[optB88-vdW] hexagonal Mg₅ZnO₆ (P6̄m2): calculated minimum vertical band gap = 2.695 eV